{"compound": "tetragonal Cs4Sn3I2Br10", "space_group": "P4/m, no. 83", "method": "HSE", "calculated energy band gap [eV]": 0.0}
{"compound": "orthorhombic NiPdPt2O6", "space_group": "Cmmm, no. 65", "method": "r²SCAN", "calculated energy band gap [eV]": 0.9}
{"compound": "rhombohedral Li2FeMoO6", "space_group": "R3, no. 146", "method": "r²SCAN", "calculated energy band gap [eV]": 0.8}
{"compound": "monoclinic Gd2Be2O5", "space_group": "C2/c, no. 15", "method": "r²SCAN", "calculated energy band gap [eV]": 4.4}
{"compound": "V3Re", "space_group": "Fm-3m", "method": "r²SCAN", "calculated energy band gap [eV]": 0.0, "measured": "V3Re (A15, Pm-3n): band gap = 0 eV (a metal, no gap)"}
{"compound": "cubic CsKTe", "space_group": "F-43m, no. 216", "method": "r²SCAN", "calculated energy band gap [eV]": 2.3}
{"compound": "CsAuUTe3", "space_group": "Cmcm", "method": "HSE", "calculated energy band gap [eV]": 1.2}
{"compound": "InIr3S6", "space_group": "Pc", "method": "HSE", "calculated energy band gap [eV]": 1.8}